formula  space group  system  experimental value  method  remark  result
Y2MoO7  P21/c  -  -  r2SCAN+rVV10  -  magnetization M 0.00 μ_B/atom
MgAu  I4_1/amd, #141  (001) facet  -  DFT-r2SCAN  -  vacuum work function 3.97 eV
TiTa3N4  Pm-3m, #221  -  -  DFT-r2SCAN  -  bulk modulus K 341 GPa
Sc4TiN4  I4/m, #87  -  -  DFT-r2SCAN  -  average volume per atom 12.3 Å^3/atom
Sc2S3  Fddd, #70  (100) facet  -  DFT-r2SCAN  -  E_vac − E_VBM 5.83 eV
SrC2  C2/m  -  SrC2 (tetragonal, I4/mmm): formation enthalpy = -75 kJ/mol (298.15 K)  DFT-r2SCAN  -  ΔH_f -0.08 eV atom⁻¹
LiRh2Al  Fm-3m, #225  (110) facet  -  DFT-r2SCAN  -  vacuum work function 4.41 eV
Co2HfGe  Fm-3m, #225  (110) facet  -  DFT-r2SCAN  -  surface energy σ 2.09 J m⁻²
MnCo3Ga4  Im-3m, #229  non-spin-polarized  -  DFT-r2SCAN  -  ΔH_f -0.05 eV atom⁻¹
Na6BaI8  Fm-3m  (210) surface  -  DFT-r2SCAN  -  surface energy σ 0.20 J m⁻²
Y3MgSn2  Pnma, #62  -  -  DFT-r2SCAN  the magnetic order is undecided  largest atom-resolved magnetic moment 0.13 Bohr magnetons; J_s 0.04 T; Fermi-level spin polarization magnitude 12 %
S4O12  P-42_1c, #114  -  -  r2SCAN+D4  -  shear modulus 6 GPa; E-modulus 16 GPa
ZrTiO3  P2_1, #4  -  -  r2SCAN+U  -  largest atom-resolved magnetic moment 0.44 Bohr magnetons; J_s 0.00 T
K2CuCo2(SH)S3  Aem2, #39  -  -  DFT-r2SCAN  -  ΔH_f -0.70 eV atom⁻¹
Y2Tc2O7  Fd-3m, #227  -  -  DFT-HSE06  -  average volume per atom 12.0 Å^3/atom
Sc3Fe2Ge3  Cmcm  -  -  DFT-r2SCAN  -  ρ_calc 5.65 g/cm^3; ΔE vs. competing phases 53 meV per atom; cohesive energy (E_coh) 4.75 eV atom⁻¹; DOS at E_F 0.42 per eV per atom
YMn2GaGe  I4mm, #107  -  -  DFT-r2SCAN  -  ΔH_f -0.56 eV atom⁻¹
Fe6Si2B  P-62m, #189  -  -  DFT-r2SCAN  -  ΔH_f -0.27 eV atom⁻¹
Y2CrC2  Pnma  -  -  DFT-r2SCAN  -  average volume per atom 16.1 Å^3/atom
Ba6Si2OS  P2_1/c, #14  -  -  r2SCAN+rVV10  -  ΔH_f -1.30 eV atom⁻¹
ZrAg4As3  P2_1/c, #14  -  -  r2SCAN+rVV10  -  magnetization M 0.00 μ_B/atom
Be4BC2N  R-3m, #166  -  -  DFT-r2SCAN  -  bulk modulus K 175 GPa
Mn2GaAl(AsO4)4  C2, #5  -  -  DFT-HSE06  -  calculated minimum direct band gap 4.50 eV; ρ_calc 3.34 g/cm^3; ΔE vs. competing phases 29 meV per atom
Cs2Ba4Fe4Sn3O17  R32, #155  -  -  DFT-HSE06  -  average volume per atom 16.9 Å^3/atom
CuScO  P-3, #147  -  -  DFT-r2SCAN  -  average volume per atom 13.2 Å^3/atom
NbPd3Te3  Pnma  -  -  r2SCAN+rVV10  -  magnetization M 0.00 μ_B/atom
In2NbO5  Pc  -  -  DFT-r2SCAN  -  ΔH_f -2.23 eV atom⁻¹
AlPO4  Fd-3m  (210) surface  -  DFT-r2SCAN  -  E_vac − E_VBM 8.36 eV
Ca2AlF7  Pnma, #62  -  -  DFT-r2SCAN  -  bulk modulus K 78 GPa
ScTi4Mn2  I4/mmm, #139  -  -  DFT-r2SCAN  -  average volume per atom 17.5 Å^3/atom
CoC  P-3m1, #164  -  -  r2SCAN+rVV10  -  average volume per atom 9.0 Å^3/atom
Cu3GeO5  P2/m, #10  -  -  DFT-r2SCAN  -  largest atom-resolved magnetic moment 0.62 Bohr magnetons; J_s 0.00 T; ferromagnetic stabilization energy relative to the lowest competing magnetic order -42 meV per magnetic atom